famatinite Cu3SbS4 (I-42m), Si replacing Sb (SiSb), site fraction 1/4
functional: PBEsol
remark: doubtful: the average over energy may be far from the value at the Fermi level itself, and can even change the other way
DOS within ~0.4 eV of EF: 0.294 states/eV per atom

ordered Hf0.5Zr0.5 (P-6m2), neutral vacant Hf site (VHf), simulation box of 36 atoms
functional: r2SCAN
DOS within ~0.4 eV of EF: 0.898 states/eV per atom

Ba7Ga4As9 (Pmmn), neutral Ba vacancy (7-fold site), 40-atom cell
functional: PBEsol
DOS within ~0.4 eV of EF: 0.257 states/eV per atom

Ga4NAs3 (Cm), Ge substituting for As (site 2 of 3), 8.33% Ge
functional: PBEsol+D3
DOS within ~0.4 eV of EF: 0.132 states/eV per atom

Mo3WTa3 (R3m), Nb replacing Ta (NbTa) (site 3 of 3), -2.25% (0001) epitaxial strain, dopant fraction 1/12
functional: r2SCAN+rVV10
DOS within ~0.4 eV of EF: 0.471 states/eV per atom

ordered Hf0.5Zr0.5N (P-6m2), Sc replacing Zr (ScZr), site fraction 1/9
functional: PBEsol
DOS within ~0.4 eV of EF: 0.247 states/eV per atom

Ni6CoMn (P4/mmm), neutral vacant Ni site (VNi) (next to 4 Co and 8 Ni), simulation box of 32 atoms
functional: PBE
DOS within ~0.4 eV of EF: 1.162 states/eV per atom
electron spin polarization in an energy window around EF: -44.66 %
net spin magnetization integrated over the cell: 35.18 μB
maximum local spin moment: 3.246 μB

B2 CdSr
functional: PBE+D3(BJ)
DOS within ~0.4 eV of EF: 0.704 states/eV per atom